| crystal | space group | expt. | theory | result |
|---|---|---|---|---|
| ZrNbSe2Te2 | #10 | - | SevenNet-l3i5 (machine-learned potential) | shear modulus (Hill average) 9.34 GPa; Young's modulus (Hill average) 22.08 GPa |
| Ca2PH | #156 | - | PET-OMat-S (machine-learned potential) | shear modulus (Hill average) 8.52 GPa; Young's modulus (Hill average) 23.14 GPa; elastic constant C11 58.25 GPa; elastic constant C12 28.95 GPa; elastic constant C13 12.50 GPa; elastic constant C33 35.11 GPa |
| CSi13 | R3 | - | PET-OMAD-S (machine-learned potential) | shear modulus (Hill average) 59.85 GPa; Young's modulus (Hill average) 149.3 GPa; elastic constant C11 185.8 GPa; elastic constant C12 57.84 GPa; elastic constant C13 49.97 GPa; elastic constant C33 198.4 GPa |
| antifluorite K2Se | Fm-3m | - | PET-MAD-S 1.6 (machine-learned potential) | shear modulus (Hill average) 8.30 GPa; Young's modulus (Hill average) 21.48 GPa; elastic constant C11 30.51 GPa; elastic constant C12 10.84 GPa; elastic constant C44 7.41 GPa |
| VNbO4 | #51 | - | MACE-MPA-0 (machine-learned potential) | shear modulus (Hill average) 19.18 GPa; Young's modulus (Hill average) 53.89 GPa |
| Sn3Sb4 | #176 | - | DFT (LDA) | shear modulus (Hill average) 1.71 GPa; Young's modulus (Hill average) 4.97 GPa; elastic constant C11 20.71 GPa; elastic constant C12 19.20 GPa; elastic constant C13 15.04 GPa; elastic constant C33 32.92 GPa |
| Pb2SSe | #15 | - | PET-OMat-S (machine-learned potential) | shear modulus (Hill average) 24.46 GPa; Young's modulus (Hill average) 62.85 GPa; highest zone-centre vibration of the computed cell 191.5 cm⁻¹; energy relative to the C2/m order 0.022 meV/atom |
| rock-salt TiN | Fm-3m | shear modulus 192 GPa (cubic), Young's modulus 450 GPa (298 K), C11 625 GPa (cubic), C12 165 GPa (cubic), C44 163 GPa (cubic), Poisson's ratio 0.19 (polycrystal, 298 K) | CHGNet 0.3.0 (machine-learned potential) | shear modulus (Hill average) 73.66 GPa; Young's modulus (Hill average) 201.3 GPa; elastic constant C11 389.8 GPa; elastic constant C12 182.9 GPa; elastic constant C44 58.51 GPa; Poisson's ratio (Hill average) 0.367 |
| Cd3BeS2Se2 | Cmm2 | - | DFT-PBEsol | shear modulus (Hill average) 22.27 GPa; Young's modulus (Hill average) 59.73 GPa; Poisson's ratio (Hill average) 0.341; longitudinal speed of sound in a polycrystal 4.256 km/s; transverse speed of sound in a polycrystal 2.091 km/s |
| In6AlSb5As2 | #160 | - | PET-OMat-S (machine-learned potential) | shear modulus (Hill average) 19.55 GPa; Young's modulus (Hill average) 50.52 GPa; elastic constant C11 70.66 GPa; elastic constant C12 28.65 GPa; elastic constant C13 21.39 GPa; elastic constant C33 80.78 GPa |
| PdRu | #123 | - | PET-OMat-S (machine-learned potential) | shear modulus (Hill average) 115.3 GPa; Young's modulus (Hill average) 295.1 GPa; elastic constant C11 364.6 GPa; elastic constant C12 147.4 GPa; elastic constant C13 164.4 GPa; elastic constant C33 324.4 GPa |
| Mg4CdTe5 | #160 | - | MACE-MPA-0 (machine-learned potential) | shear modulus (Hill average) 11.66 GPa; Young's modulus (Hill average) 31.40 GPa; elastic constant C11 53.23 GPa; elastic constant C12 26.52 GPa; elastic constant C13 22.88 GPa; elastic constant C33 56.10 GPa |
| Ti2SiGe | #12 | - | PET-MAD-S 1.6 (machine-learned potential) | shear modulus (Hill average) 38.63 GPa; Young's modulus (Hill average) 104.9 GPa |
| TaCo2Ag | #123 | - | PET-OMat-S (machine-learned potential) | shear modulus (Hill average) 92.48 GPa; Young's modulus (Hill average) 240.9 GPa; elastic constant C11 293.3 GPa; elastic constant C12 126.0 GPa; elastic constant C13 173.1 GPa; elastic constant C33 307.8 GPa |
| YAlO3 | #146 | - | SevenNet-l3i5 (machine-learned potential) | shear modulus (Hill average) 68.42 GPa; Young's modulus (Hill average) 174.8 GPa; elastic constant C11 261.9 GPa; elastic constant C12 109.2 GPa; elastic constant C13 60.52 GPa; elastic constant C33 209.8 GPa |
| CoCu2Pd3In6 | P2/m | - | PET-OMat-S (machine-learned potential) | shear modulus (Hill average) 36.64 GPa; Young's modulus (Hill average) 96.62 GPa; Poisson's ratio (Hill average) 0.319; longitudinal speed of sound in a polycrystal 4.061 km/s; transverse speed of sound in a polycrystal 2.095 km/s; elastic Debye temperature 258.2 K |
| MnP-type PtSi | - | - | PET-OMAD-S (machine-learned potential) | shear modulus (Hill average) 66.19 GPa; Young's modulus (Hill average) 177.7 GPa; Poisson's ratio (Hill average) 0.343; longitudinal speed of sound in a polycrystal 4.711 km/s; transverse speed of sound in a polycrystal 2.305 km/s; elastic Debye temperature 313.4 K |
| Al3PAsSb | #44 | - | PET-MAD-S 1.6+D3(BJ) (machine-learned potential) | shear modulus (Hill average) 36.91 GPa; Young's modulus (Hill average) 93.34 GPa; Poisson's ratio (Hill average) 0.265; Vickers hardness (empirical estimate) 5.573 GPa; longitudinal speed of sound in a polycrystal 5.664 km/s; transverse speed of sound in a polycrystal 3.205 km/s |
| Ga3AlIn2N6 | #157 | - | PET-OMat-S+D3(BJ) (machine-learned potential) | shear modulus (Hill average) 87.12 GPa; Young's modulus (Hill average) 221.0 GPa; elastic constant C11 283.7 GPa; elastic constant C12 107.1 GPa; elastic constant C13 85.01 GPa; elastic constant C33 308.9 GPa |
| MgCdCu2O4 | #160 | - | PET-OMat-S (machine-learned potential) | shear modulus (Hill average) 24.67 GPa; Young's modulus (Hill average) 68.94 GPa; elastic constant C11 159.6 GPa; elastic constant C12 92.86 GPa; elastic constant C13 77.25 GPa; elastic constant C33 191.9 GPa |
| CaMgSeTe | R3m | - | PET-OMat-S (machine-learned potential) | shear modulus (Hill average) 26.06 GPa; Young's modulus (Hill average) 65.90 GPa; elastic constant C11 79.04 GPa; elastic constant C12 29.52 GPa; elastic constant C13 30.35 GPa; elastic constant C33 80.56 GPa |
| ZnGeAs2 | #115 | ZnGeAs2 (I-42d): transverse speed of sound 2.73 km/s | SevenNet-0 (machine-learned potential) | shear modulus (Hill average) 18.09 GPa; Young's modulus (Hill average) 49.18 GPa; energy relative to the I-42d structure 1.05 meV/atom; Poisson's ratio (Hill average) 0.359; longitudinal speed of sound in a polycrystal 4.031 km/s; transverse speed of sound in a polycrystal 1.888 km/s |
| Y5Al3N8 | C2/m | - | PET-OMat-S (machine-learned potential) | shear modulus (Hill average) 75.84 GPa; Young's modulus (Hill average) 184.2 GPa; Poisson's ratio (Hill average) 0.215; longitudinal speed of sound in a polycrystal 6.392 km/s; transverse speed of sound in a polycrystal 3.853 km/s; elastic Debye temperature 540.1 K |
| HgZn3S2Se2 | #156 | - | r²SCAN+D3(BJ) | shear modulus (Hill average) 25.87 GPa; Young's modulus (Hill average) 68.89 GPa; elastic constant C11 101.6 GPa; elastic constant C12 52.14 GPa; elastic constant C13 44.58 GPa |
| HgBe4Te5 | I-4m2 | - | SevenNet-l3i5 (machine-learned potential) | shear modulus (Hill average) 20.29 GPa; Young's modulus (Hill average) 52.75 GPa; elastic constant C11 74.44 GPa; elastic constant C12 18.26 GPa; elastic constant C13 35.21 GPa; elastic constant C33 71.31 GPa |
| Fe3Co2Mn | #65 | - | MACE-MPA-0 (machine-learned potential) | shear modulus (Hill average) 85.59 GPa; Young's modulus (Hill average) 218.6 GPa; Poisson's ratio (Hill average) 0.277; longitudinal speed of sound in a polycrystal 5.824 km/s; transverse speed of sound in a polycrystal 3.233 km/s; elastic Debye temperature 474.9 K |
| Sc2AlGa2N5 | R3m | - | PET-OMat-S (machine-learned potential) | shear modulus (Hill average) 106.4 GPa; Young's modulus (Hill average) 271.1 GPa; elastic constant C11 399.3 GPa; elastic constant C12 120.8 GPa; elastic constant C13 82.83 GPa; elastic constant C33 426.9 GPa |
| Pt | #225 | shear modulus 60.9 GPa (fcc), Young's modulus 172 GPa (in tension), C11 358 GPa (fcc), C12 251 GPa (cubic, single crystal, 298 K), C44 76.5 GPa (single crystal, 300 K) | EAM (force field) | shear modulus (Hill average) 62.08 GPa; Young's modulus (Hill average) 173.4 GPa; elastic constant C11 341.7 GPa; elastic constant C12 249.9 GPa; elastic constant C44 76.02 GPa |
| rock-salt LaTe | Fm-3m | - | SevenNet-l3i5 (machine-learned potential) | shear modulus (Hill average) 13.48 GPa; Young's modulus (Hill average) 37.26 GPa; elastic constant C11 128.2 GPa; elastic constant C12 15.08 GPa; elastic constant C44 1.94 GPa; Poisson's ratio (Hill average) 0.382 |
| Y2HfGeO7 | Cm | - | MACE-MPA-0 (machine-learned potential) | shear modulus (Hill average) 35.91 GPa; Young's modulus (Hill average) 97.16 GPa |
| zinc-blende MgSe | #216 | - | PBE+U | shear modulus (Hill average) 16.32 GPa; Young's modulus (Hill average) 43.72 GPa; elastic constant C11 57.80 GPa; elastic constant C12 39.18 GPa; elastic constant C44 23.76 GPa |
| MgZnSn2O6 | #146 | - | DFT-PBEsol | shear modulus (Hill average) 64.33 GPa; Young's modulus (Hill average) 169.8 GPa; elastic constant C11 290.3 GPa; elastic constant C12 136.3 GPa; elastic constant C13 91.34 GPa |